{"compound": "a-InGaZnO4 model prepared by cooling at 3 K/ps", "system": "O atom (bonded to 2 In and 1 Ga; 3.93 Å from the defect) at interstitial H (charge +1; as a hydroxyl; nearest metals Ga at 2.4 Å, In at 2.6 Å, Zn at 2.7 Å, Zn at 2.7 Å and Ga at 2.9 Å)", "method": "r²SCAN", "remark": "not checked against measurements; a learned potential made the glass; without the cell's charged background, about 0.2 eV higher per unit of positive charge; with the core hole its sign may differ", "initial-state O 1s binding-energy shift (relative to its element's mean in the defect-free film) [eV]": -0.38, "initial-state O 1s binding-energy shift (relative to the same atom without the defect) [eV]": -0.17}
{"compound": "amorphous 2:1:3 indium-gallium-zinc oxide", "system": "O atom (bonded to 2 In and 1 Ga; 2.42 Å from the defect) at an O vacancy holding two H (charge +2; as one H on metal and a hydroxyl; the missing O was bonded to 1 In and 3 Zn; nearest metals Zn at 1.7 Å, Zn at 2.2 Å, Zn at 2.2 Å, In at 2.5 Å and Zn at 3.0 Å)", "method": "r²SCAN", "remark": "not checked against measurements; a learned potential made the glass; without the cell's charged background, about 0.2 eV higher per unit of positive charge; with the core hole its sign may differ", "initial-state O 1s binding-energy shift (relative to its element's mean in the defect-free film) [eV]": -0.02, "initial-state O 1s binding-energy shift (relative to the same atom without the defect) [eV]": -0.25}
{"compound": "amorphous In-Ga-Zn oxide (In:Ga:Zn = 1:2:1)", "system": "O atom (bonded to 2 In, 1 Ga and 1 Zn; 3.84 Å from the defect) at interstitial H (charge -1; as H on metal; nearest metals Zn at 1.6 Å, Ga at 1.8 Å, In at 3.1 Å, Ga at 3.2 Å and Ga at 3.2 Å)", "method": "r²SCAN", "remark": "not checked against measurements; a learned potential made the glass; usually not the lowest form at this charge; without the cell's charged background, about 0.2 eV higher per unit of positive charge; with the core hole its sign may differ", "initial-state O 1s binding-energy shift (relative to its element's mean in the defect-free film) [eV]": 0.17, "initial-state O 1s binding-energy shift (relative to the same atom without the defect) [eV]": 0.03}
{"compound": "amorphous InGaO_x (In/Ga = 1/2)", "system": "O atom (bonded to 2 In and 1 Ga; 3.49 Å from the defect) at an O vacancy holding one H (charge +1; as H on metal; the missing O was bonded to 1 In and 2 Ga; nearest metals Ga at 1.9 Å, Ga at 2.0 Å, In at 2.3 Å, In at 3.3 Å and Ga at 3.5 Å)", "method": "r²SCAN", "remark": "not checked against measurements; a learned potential made the glass; without the cell's charged background, about 0.2 eV higher per unit of positive charge; with the core hole its sign may differ", "initial-state O 1s binding-energy shift (relative to its element's mean in the defect-free film) [eV]": -0.66, "initial-state O 1s binding-energy shift (relative to the same atom without the defect) [eV]": 0.16}
{"compound": "amorphous 4:2:3 indium-gallium-zinc oxide", "system": "O atom (bonded to 2 In and 1 Zn; to 3 In and 1 Zn without the defect; 1.71 Å from the defect) at interstitial H (charge +1; as a hydroxyl; nearest metals Zn at 2.3 Å, In at 2.6 Å, In at 2.6 Å, Zn at 2.6 Å and In at 3.0 Å)", "method": "r²SCAN", "remark": "not checked against measurements; a learned potential made the glass; the structure isn't a minimum in HSE06; includes a lasting rearrangement of the glass; without the cell's charged background, about 0.2 eV higher per unit of positive charge; with the core hole its sign may differ", "initial-state O 1s binding-energy shift (relative to its element's mean in the defect-free film) [eV]": -0.12, "initial-state O 1s binding-energy shift (relative to the same atom without the defect) [eV]": -0.14}
{"compound": "amorphous 2:1:1 indium-gallium-zinc oxide", "system": "O atom (of a hydroxyl; neighbours Zn at 2.05 Å (which has 5 O), Zn at 2.11 Å (5 O), In at 2.23 Å (5 O); H at 0.976 Å; 0.98 Å from the defect) at interstitial H (charge -1; as a hydroxyl; nearest metals Zn at 2.5 Å, Zn at 2.6 Å, Ga at 2.7 Å, In at 2.8 Å and Ga at 3.0 Å)", "method": "r²SCAN", "remark": "not checked against measurements; a learned potential made the glass; the structure isn't a minimum in HSE06; metals trap two of the electrons, and in HSE06 such forms are almost never as stable as charge +1; includes a lasting rearrangement of the glass; without the cell's charged background, about 0.2 eV higher per unit of positive charge; with the core hole its sign may differ", "initial-state O 1s binding-energy shift (relative to its element's mean in the defect-free film) [eV]": 0.26, "initial-state O 1s binding-energy shift (relative to the same atom without the defect) [eV]": 0.39}
{"compound": "amorphous InZnO_x (In/Zn = 1/1)", "system": "O atom (bonded to 2 In and 2 Zn; to 2 In and 1 Zn without the defect; 2.86 Å from the defect) at interstitial H (charge -1; as H on metal; nearest metals In at 2.0 Å, In at 2.0 Å, Zn at 2.8 Å, In at 2.9 Å and In at 3.8 Å)", "method": "r²SCAN", "remark": "not checked against measurements; a learned potential made the glass; usually not the lowest form at this charge; without the cell's charged background, about 0.2 eV higher per unit of positive charge; with the core hole its sign may differ", "initial-state O 1s binding-energy shift (relative to its element's mean in the defect-free film) [eV]": -0.17, "initial-state O 1s binding-energy shift (relative to the same atom without the defect) [eV]": 0.07}
{"compound": "amorphous InGaO_x (In/Ga = 2/1)", "system": "O atom (bonded to 3 In; 3.00 Å from the defect) at an O vacancy holding one H (charge +1; as H on metal; the missing O was bonded to 2 In and 1 Ga; nearest metals In at 1.9 Å, In at 2.1 Å, Ga at 2.6 Å, Ga at 3.1 Å and Ga at 3.3 Å)", "method": "r²SCAN", "remark": "not checked against measurements; a learned potential made the glass; without the cell's charged background, about 0.2 eV higher per unit of positive charge; with the core hole its sign may differ", "initial-state O 1s binding-energy shift (relative to its element's mean in the defect-free film) [eV]": -0.47, "initial-state O 1s binding-energy shift (relative to the same atom without the defect) [eV]": 0.13}